First-principles data

HSE06 predicts that Lu2Ti3O7S2 (space group P21/m) (wavelength: 420) has a 420 nm refractive index calculated with the HSE06 hybrid functional of 2.41 and a Δn at 420 nm (HSE06 bands) of 0.130.